Relaxed structures from a DFT study of the aqueous equilibrium [Ca(C2H7O7P2)(H2O)5]⁺ ⇌ [Ca(C2H6O7P2)(H2O)5] + H⁺; ligand, in any protonation state: 1-hydroxyethane-1,1-diphosphonate

They can include metastable forms and fragments. Learned potentials proposed many of the starting structures.

A dissolved species (2 C, 1 Ca, 19 H, 13 O and 2 P atoms, charge +1, singlet), relaxed in B3LYP-D4 in a continuum of water:
37
pbc="F F F"
Ca -0.863 -1.752 0.337
O -0.643 2.236 1.043
P -0.566 2.613 -0.407
O -0.745 4.215 -0.457
O -1.494 1.971 -1.402
C 1.161 2.309 -1.023
C 2.155 3.363 -0.537
O 1.155 2.314 -2.457
P 1.711 0.624 -0.534
O 0.678 -0.412 -0.815
O 3.076 0.389 -1.313
O 2.195 0.639 0.956
H 1.873 4.342 -0.947
H 2.154 3.426 0.559
H 3.172 3.12 -0.876
O -2.139 -3.477 -0.79
O -2.189 -0.619 -1.338
O 0.777 -1.192 2.208
O -1.722 -3.159 2.097
O 0.9 -3.362 -0.058
O -1.83 -0.036 1.732
H -2.032 -4.426 -0.621
H 1.341 -1.915 2.529
H 1.838 -3.121 -0.006
H -2.789 0.093 1.697
H -3.156 -0.67 -1.329
H 0.317 1.925 -2.763
H -2.115 -4.039 1.997
H -1.497 -3.077 3.036
H -0.883 4.573 -1.351
H 0.334 -0.839 2.998
H 0.86 -4.298 0.191
H 1.704 -0.026 1.534
H -1.969 0.35 -1.378
H -1.436 0.851 1.504
H 3.014 0.471 -2.282
H -2.345 -3.406 -1.735

A dissolved species (2 C, 1 Ca, 21 H, 14 O and 2 P atoms, charge +1, singlet), relaxed in B3LYP-D4 in a continuum of water:
40
pbc="F F F"
Ca -0.012 1.844 0.417
O -0.808 0.069 -0.845
P -1.408 -1.306 -0.813
O -2.341 -1.457 0.469
O -2.142 -1.773 -2.043
C -0.047 -2.555 -0.564
C -0.623 -3.966 -0.415
O 0.683 -2.182 0.606
P 1.051 -2.44 -2.049
O 1.943 -1.253 -2.025
O 1.864 -3.801 -2.187
O 0.069 -2.559 -3.276
H -1.346 -3.985 0.413
H 0.188 -4.676 -0.192
H -1.128 -4.294 -1.333
O 1.489 0.255 1.507
O 1.608 1.422 -1.427
O -0.307 3.789 -1.055
O -2.458 2.328 0.21
O -1.329 0.35 2.176
O -0.524 3.361 2.292
O 2.037 3.202 0.891
H -2.048 -0.837 1.196
H 1.247 -2.92 0.893
H 2.736 -3.798 -1.753
H -0.87 -2.277 -3.034
H 1.266 -0.643 1.166
H 2.428 0.378 1.302
H 2.504 1.786 -1.43
H 1.712 0.466 -1.646
H 0.416 4.42 -1.192
H -1.109 4.33 -0.991
H -2.869 3.037 0.728
H -3.052 1.568 0.309
H -0.74 -0.057 2.831
H -1.997 0.823 2.698
H -1.302 3.178 2.841
H 0.149 3.682 2.912
H 2.901 2.812 0.689
H 2.17 3.68 1.724

A dissolved species (2 C, 1 Ca, 17 H, 12 O and 2 P atoms, charge +1, singlet), relaxed in B3LYP-D4 in a continuum of water:
34
pbc="F F F"
Ca -1.325 0.602 0.76
O -0.118 0.971 -1.26
P 0.647 -0.052 -2.046
O 1.327 0.716 -3.274
O -0.108 -1.28 -2.51
C 2.062 -0.69 -1.022
C 2.855 0.433 -0.358
O 2.962 -1.441 -1.838
P 1.305 -1.79 0.244
O 0.336 -1.048 1.096
O 0.708 -3.007 -0.564
O 2.441 -2.531 1.053
H 2.219 1.013 0.322
H 3.696 0.011 0.212
H 3.255 1.106 -1.129
O 0.146 2.483 1.235
O -1.213 0.872 3.183
O -3.386 -0.267 1.729
O -2.818 2.367 0.079
O -2.305 -1.01 -0.817
H -3.728 2.2 -0.211
H 0.583 2.909 0.482
H -3.81 0.106 2.517
H -2.66 -1.85 -0.49
H -0.391 1.146 3.619
H 2.487 -2.13 -2.332
H -4.113 -0.596 1.178
H -1.626 0.241 3.793
H 0.241 -2.668 -1.377
H -0.045 3.196 1.863
H 1.725 0.139 -3.949
H -1.662 -1.25 -1.522
H -2.513 3.117 -0.455
H 2.825 -2.021 1.789

A dissolved species (2 C, 1 Ca, 15 H, 11 O and 2 P atoms, charge +1, singlet), relaxed in B3LYP-D4 in a continuum of water:
31
pbc="F F F"
Ca -1.077 0.356 1.499
O -0.485 -1.482 0.175
P 0.587 -1.737 -0.832
O 1.958 -2.244 -0.25
O 0.234 -2.906 -1.833
C 0.969 -0.189 -1.761
C 1.938 -0.468 -2.912
O -0.227 0.339 -2.32
P 1.724 0.964 -0.504
O 0.606 1.466 0.376
O 2.353 2.182 -1.333
O 2.86 0.218 0.139
H 2.141 0.469 -3.448
H 2.888 -0.878 -2.545
H 1.489 -1.187 -3.613
O -1.917 2.175 2.753
O 0.568 -0.155 3.13
O -2.311 1.014 -0.476
O -2.77 -1.034 2.397
H 0.466 -0.758 3.882
H -2.912 -1.972 2.192
H -3.097 0.521 -0.765
H -1.523 2.541 3.56
H -0.882 0.587 -1.633
H -2.522 1.948 -0.637
H -2.643 2.774 2.519
H -0.697 -2.941 -2.119
H 1.706 2.852 -1.616
H 1.506 -0.201 2.884
H -3.443 -0.803 3.055
H 2.511 -1.451 0.035

A dissolved species with 12 outer waters (2 C, 1 Ca, 41 H, 24 O and 2 P atoms, charge +1, singlet), relaxed in B3LYP-D4 in a continuum of water:
70
pbc="F F F"
Ca -0.743 0.689 0.059
O 0.49 0.814 -1.981
P 1.178 -0.336 -2.677
O 1.915 0.257 -3.952
O 0.298 -1.509 -3.045
C 2.567 -0.941 -1.59
C 3.373 0.258 -1.081
O 3.459 -1.784 -2.311
P 1.867 -1.842 -0.14
O 0.58 -1.22 0.319
O 1.734 -3.326 -0.602
O 2.933 -1.852 1.013
H 2.78 0.876 -0.395
H 4.268 -0.097 -0.552
H 3.688 0.881 -1.93
O 0.727 2.59 0.406
O -0.044 0.791 2.444
O -2.831 -0.004 1.081
O -2.311 2.503 -0.424
O -1.922 -0.867 -1.51
H -3.178 2.196 -0.732
H 0.916 3.135 -0.389
H -3.123 0.259 1.979
H -2.295 -1.632 -1.027
H -0.087 1.71 2.797
H 2.977 -2.506 -2.771
H -3.072 -0.946 0.965
H -0.516 0.219 3.094
H 1.298 -3.961 0.081
H 0.552 3.186 1.159
H 2.242 -0.419 -4.629
H -1.239 -1.234 -2.115
H -2.064 3.244 -1.033
H 2.832 -1.075 1.682
O -3.465 1.064 3.57
H -3.285 1.949 3.167
H -4.399 1.071 3.828
O 0.633 -4.826 1.175
H 0.033 -5.488 0.797
H 0.055 -4.195 1.667
O 2.596 0.111 2.624
H 1.635 0.359 2.572
H 2.752 -0.129 3.55
O -0.178 3.501 2.891
H -1.15 3.608 2.746
H 0.047 4.032 3.669
O -1.52 -0.823 4.12
H -1.278 -0.875 5.057
H -2.288 -0.208 4.07
O -2.805 3.36 2.194
H -3.404 4.122 2.205
H -2.69 3.12 1.243
O -2.922 -2.692 0.393
H -3.594 -3.38 0.51
H -2.215 -2.866 1.064
O -0.835 -2.713 2.144
H -1.093 -2.163 2.914
H -0.309 -2.115 1.564
O 1.066 3.485 -2.195
H 0.903 2.516 -2.268
H 0.179 3.888 -2.293
O 1.911 -3.463 -3.951
H 1.143 -2.922 -3.641
H 1.651 -4.394 -3.89
O 2.712 -1.526 -5.718
H 3.676 -1.516 -5.828
H 2.515 -2.361 -5.234
O -1.577 4.501 -2.145
H -2.091 4.506 -2.968
H -1.659 5.402 -1.792

A dissolved species with 12 outer waters (2 C, 1 Ca, 43 H, 25 O and 2 P atoms, charge +1, singlet), relaxed in B3LYP-D4 in a continuum of water:
73
pbc="F F F"
Ca -0.871 -0.279 1.005
O -0.786 2.16 0.412
P -0.686 2.592 -1.034
O -1.171 4.096 -1.11
O -1.418 1.715 -2.029
C 1.105 2.568 -1.542
C 1.8 3.912 -1.347
O 1.197 2.207 -2.924
P 1.94 1.24 -0.577
O 1.051 0.035 -0.477
O 3.315 0.966 -1.281
O 2.37 1.809 0.816
H 1.342 4.658 -2.012
H 1.705 4.259 -0.31
H 2.869 3.828 -1.595
O -1.069 -2.03 -0.776
O -2.898 0.104 -0.389
O 0.945 0.641 2.577
O -2.496 -2.037 1.888
O 0.664 -2.003 1.9
O -2.177 0.808 2.834
H -0.77 -2.957 -0.638
H 1.281 -0.236 2.833
H 1.42 -2.272 1.32
H -2.895 0.296 3.272
H -3.589 0.637 0.033
H 0.458 1.611 -3.137
H -3.129 -2.226 1.179
H -2.038 -2.9 2.055
H -1.267 4.493 -2.04
H 0.617 1.085 3.404
H 0.228 -2.839 2.165
H 1.846 1.405 1.596
H -2.533 0.681 -1.103
H -2.565 1.678 2.574
H 3.303 0.492 -2.203
H -1.998 -2.1 -1.036
O 3.32 -0.335 -3.462
H 2.89 0.156 -4.18
H 2.671 -1.033 -3.19
O -0.345 1.784 4.621
H -1.124 1.425 4.129
H -0.321 1.298 5.458
O -0.975 -4.24 2.225
H -1.12 -5.008 2.797
H -0.815 -4.581 1.309
O -1.402 5.057 -3.523
H -2.141 5.678 -3.614
H -1.682 4.236 -4.007
O 1.634 -1.994 -2.177
H 0.878 -2.507 -2.498
H 1.248 -1.27 -1.626
O 2.735 -2.784 0.258
H 2.387 -2.588 -0.641
H 3.518 -2.19 0.353
O -3.91 -1.002 3.986
H -4.851 -0.936 3.763
H -3.509 -1.538 3.261
O -0.339 -4.71 -0.355
H 0.599 -5.031 -0.286
H -0.802 -5.354 -0.912
O 2.257 -5.442 -0.008
H 2.589 -4.532 0.187
H 2.361 -5.937 0.819
O 4.812 -0.957 0.313
H 4.982 -0.561 1.181
H 4.406 -0.239 -0.212
O -2.73 3.306 1.917
H -2.025 3.013 1.287
H -3.517 3.446 1.37
O -2 2.603 -4.519
H -1.84 2.212 -3.622
H -2.94 2.455 -4.701

A dissolved species with 12 outer waters (2 C, 1 Ca, 45 H, 26 O and 2 P atoms, charge +1, singlet), relaxed in B3LYP-D4 in a continuum of water:
76
pbc="F F F"
Ca -0.265 -1.017 0.647
O -0.067 3.354 1.043
P 0.372 3.529 -0.379
O 0.345 5.081 -0.72
O -0.396 2.759 -1.443
C 2.156 3.028 -0.556
C 3.106 4.059 0.049
O 2.469 2.906 -1.949
P 2.396 1.372 0.207
O 1.322 0.431 -0.209
O 3.814 0.879 -0.277
O 2.488 1.569 1.759
H 3.026 5.001 -0.511
H 2.859 4.252 1.101
H 4.146 3.705 -0.009
O -0.453 -2.79 -1.165
O -1.023 0.117 -1.527
O 0.98 -0.226 2.776
O -0.495 -2.813 2.293
O 1.986 -2.377 0.541
O -1.342 0.999 1.513
H 0.073 -3.587 -0.922
H 1.533 -0.976 3.102
H 2.549 -2.06 -0.196
H -2.238 1.138 1.14
H -1.939 0.086 -1.837
H 1.765 2.407 -2.395
H -0.852 -3.684 2.007
H 0.324 -3.009 2.778
H 0.468 5.33 -1.693
H 0.305 -0.047 3.485
H 1.771 -3.309 0.328
H 1.89 0.899 2.267
H -0.794 1.078 -1.456
H -0.867 1.854 1.374
H 3.736 0.071 -0.883
H -0.019 -2.428 -1.966
O -2.71 -1.437 0.777
H -3.231 -0.679 0.432
H -3.008 -2.239 0.294
O -0.965 0.137 4.616
H -1.753 -0.329 4.236
H -0.774 -0.325 5.446
O 3.332 -1.265 -1.696
H 3.996 -1.697 -2.253
H 2.515 -1.171 -2.25
O 0.913 -1.143 -3.001
H 0.817 -1.069 -3.962
H 0.231 -0.545 -2.609
O -1.467 -5.164 1.231
H -1.892 -5.884 1.72
H -2.128 -4.834 0.577
O -3.164 -1.098 3.499
H -3.336 -1.956 3.914
H -3.013 -1.301 2.546
O 0.672 5.699 -3.253
H 0.101 6.433 -3.527
H 0.303 4.894 -3.7
O 2.37 -2.515 3.205
H 3.26 -2.567 3.584
H 2.482 -2.512 2.223
O -3.822 1.022 0.206
H -4.627 1.322 0.652
H -3.637 1.688 -0.506
O -3.128 2.889 -1.636
H -2.142 2.896 -1.571
H -3.316 2.644 -2.555
O -2.913 -3.787 -0.64
H -2.092 -3.459 -1.081
H -3.512 -4.08 -1.343
O -0.266 3.283 -4.099
H -0.359 3.037 -3.144
H -1.169 3.294 -4.449
O 0.933 -4.903 -0.059
H 0.132 -5.197 0.435
H 1.235 -5.663 -0.577
